DFT results

MgV₃O₆ (space group P1) by r2SCAN+U+rVV10 -> volume 10.8 Å³/atom
ZrPt (space group P4/nmm) by r²SCAN -> elastic shear modulus 48 GPa, Young modulus 128 GPa
MnFe4NSe4 (space group P2/c) by r²SCAN -> K_0 16 GPa
Lu₃Sb₅O₁₂ (space group I4̄3m) by HSE06 -> computed band-gap energy 4.21 eV
Ni₃CuZn₄ (space group P4/mmm), (201)-oriented surface by RPBE (remark: on (201), nearest to Ni) -> DFT-RPBE H₂ dissociation barrier starting from the gas-phase molecule 0.19 eV, DFT-RPBE energy of side-by-side H₂ dissociation products -0.72 eV
Li₅Mg₂Cd₂ZnTe₅Br₅ (space group Pmn2₁) by r²SCAN -> formation enthalpy -1.23 eV atom⁻¹
fischesserite Ag₃AuSe₂ by r2SCAN+rVV10 -> K_0 64 GPa
AgHgTeI (space group Pmma) by HSE06+D3 -> volume 31.5 Å³/atom
SrThO₃ (space group R3c) by r²SCAN -> volume 17.4 Å³/atom
AlNbI₈ (space group Cmcm) by r2SCAN+rVV10 -> ρ_calc 4.69 g/cm³, energy relative to the most stable decomposition products -3 meV per atom, cohesion energy 2.83 eV atom⁻¹
Mg₁₆Se₁₃S₃ (space group P6₃/mmc), (101̄0)-oriented surface by r²SCAN -> surface energy 0.69 J m⁻²
CrAs (space group P6₃/mmc), (101̄0)-oriented surface by r²SCAN -> work function φ 5.29 eV
Hf₉N₁₀H₂ (space group P1̄) by r²SCAN -> K_0 236 GPa
PbMgO₃ (space group R3̄) by r²SCAN -> volume 12.2 Å³/atom
Rb₂Hg₂PdI₈ (space group C2/m) by HSE06 -> computed minimum direct band gap 2.22 eV
RuAsP (space group P2₁/c), (100)-oriented surface by r²SCAN -> work function φ 4.82 eV
Sr₃ZrSi₂O₉ (space group P3̄m1) by r²SCAN -> ρ_calc 5.53 g/cm³, energy relative to the most stable decomposition products 159 meV per atom, cohesion energy 6.29 eV atom⁻¹
anticotunnite Mg₂Ge by r²SCAN -> formation enthalpy -0.26 eV atom⁻¹ [experimental value: Mg2Ge (CaF2 type (C1), Fm-3m): formation enthalpy -115 kJ/mol (298 K)]
HgHfN2 (space group R-3m) by DD-r2SCANH with spin-orbit coupling -> computed band-gap energy 1.45 eV
Ba₂Al₂Si₂O₈Te (space group R3̄), (0001)-oriented surface by r²SCAN -> surface energy 0.67 J m⁻²
MoBSe₃ (space group P3̄m1), (0001)-oriented surface by r2SCAN+rVV10 -> surface energy 0.17 J m⁻²
Ag₃ScIn₂Te₆ (space group I4̄2d) by r2SCAN+rVV10 -> magnetic moment per atom 0.00 μB/atom
InBrF₂ (space group P3₂21) by HSE06 -> computed minimum direct band gap 2.98 eV
Ti₁₁Ta₉Ge₆C₁₆Sb₂ (space group R3̄m) by PBEsol -> formation enthalpy -0.71 eV atom⁻¹